Ga3AlPBiAs2 (Pm, no. 6) | r2SCAN+rVV10 (remark: doubtful: it includes the strain energy of another functional's geometry) | energy of mixing from Ga3AlPAs3 and Ga3AlPBi3 in the Pmm2 structure: 36.44 meV/atom